First-principles data

DFT-PBE gives HfZrTi4V2Si8 (space group Cmmm) a density of states within about 0.4 eV of the Fermi level of 0.632 states/eV per atom. DFT-PBEsol predicts that the point defect C_N in wurtzite AlN (space group P6₃mc, No. 186) (1 of 18 replaced) has a calculated widest gap near the Fermi level of 3.327 eV and a calculated gap between filled and empty levels of 0.141 eV. When undoped AlN (2H, P63mc) is measured, the band gap is 6.2 eV (300 K). PET-OMat-S+D3(BJ) (machine-learned potential) gives the neutral point defect V_Ru in FeSi-type RuSi (space group P2₁3, No. 198) (supercell of 32 atoms, under silicon-rich conditions) a formation energy of 0.31 eV. DFT (LDA) gives the neutral point defect V_Br in LiBr (space group I4/mmm, No. 139) (32-atom supercell at +2% (001) epitaxial strain) a net spin moment of the cell of 1 μB and a largest spin moment on one atom of 0.143 μB. PET-OMAD-S (machine-learned potential) gives the neutral point defect Si_C (site 3 of 3) in GeSi₃C₃Sn (space group P3m1, No. 156) (vs. pure elements, 32 atoms/cell) a formation energy of 1.59 eV. MACE-MPA-0+D3(BJ) (machine-learned potential) predicts that SnSO (space group Pna2₁, No. 33) (remark: doubtful: it relaxed to a cell whose proportions differ from the given one's by over 8%) has an energy of mixing from SnO2 and SnS2 in the Pbcn structure of 177.5 meV/atom. DFT-r2SCAN gives C substituting for N (next to 1 Al, 4 Sc and 1 Y) in YSc2AlN4 (space group Cm) (1 in 16) a substitution energy of 4.28 eV. r2SCAN+rVV10 gives the neutral point defect V_O (site 2 of 8) in ordered Si₀.₇₅Ge₀.₂₅O₂ (space group P1, No. 1) (vs. pure elements, 24 atoms/cell) a formation energy of 4.42 eV. PET-OMat-S (machine-learned potential) predicts that a neutral Mo-on-Se antisite (next to 3 V) in MoVS2Se2 (space group P3m1) (24-atom cell, from the pure elements) (remark: doubtful: it includes the strain energy of another functional's geometry) has a formation energy of 3.02 eV. rev-vdW-DF2 predicts that a sheet of NbWS4 (space group Pmma) (2 layers) has a cleavage energy of 0.42 J/m². DFT-PBE predicts that the neutral point defect V_Sc (site 1 of 3) in Sc₅YN₆ (space group C2/m, No. 12) (24-atom supercell) (remark: doubtful) has a net spin moment of the cell of 0.152 μB and a largest spin moment on one atom of 0.017 μB. AM05 gives a (0001)-oriented surface of Zn₃Mn (space group P6₃/mmc, No. 194) (8.7 Å thick film) a largest spin moment on one atom of 3.684 μB. PBE+D3(BJ) gives a sheet of LuNbSe6 (space group Pm) (2 layers) (remark: doubtful) a cleavage energy of 0.45 J/m². MACE-MPA-0 (machine-learned potential) predicts that Al₂NP (space group Pmn2₁, No. 31) has a transverse speed of sound in a polycrystal of 4.236 km/s and an elastic Debye temperature of 574.3 K. PBE+D3(BJ) gives a nanosheet of ReMoS₄ (space group Pmmn, No. 59) (thickness of 4 layers) a cleavage energy of 0.61 J/m². PBE+D3(BJ) predicts that the neutral point defect V_N (site 1 of 8) in ordered Ge₀.₅Si₂.₅N₄ (space group Pm, No. 6) (28-atom supercell) has a net spin moment of the cell of 1 μB and a largest spin moment on one atom of 0.381 μB. SevenNet-l3i5 (machine-learned potential) predicts that Si6Sn5Ge (space group P31m) has a formation energy of 0.18 eV per atom. DFT-PBEsol predicts that the (11-20) surface of In5Sb4Bi (space group R3m) (7.0 Å film) has a mean distance to the nearest neighbour of 2.834 Å, a distance between the film's outermost nuclei of 5.368 Å and a shortest distance between two atoms of 2.813 Å. DFT (LDA) gives akimotoite (MgSiO₃) a static dielectric constant of 9.0. Measurements on MgSiO3 (enstatite, Pbca) find a static permittivity of 8 (typical rounded value, at MHz to GHz). DFT-PBEsol gives the point defect Hf_Zr in ZrGeTe (space group P4/nmm, No. 129) (x_Hf = 25%) a calculated gap between filled and empty levels of 0.000 eV. PET-MAD-S 1.6 (machine-learned potential) gives wurtzite ZnS (space group P6₃mc, No. 186) a formation energy of -1.02 eV per atom. As measured, ZnS (cubic, F-43m) has a formation enthalpy of -205.2 kJ/mol, or -1.063 eV/atom (298 K). DFT-PBEsol predicts that V₂ZrO₆H₂ (space group P-3m1, No. 164) has a calculated smallest direct gap of 2.746 eV. DFT (LDA) gives the (110) surface of Sr (space group Im-3m) (6.6 Å film) (remark: doubtful) a density of states within about 0.2 eV of the Fermi level of 1.024 states/eV per atom. DFT-PBEsol gives a (010)-oriented surface of PdPtSi₂ (space group Pmc2₁, No. 26) (18.0 Å thick film) a surface energy of 2.24 J/m².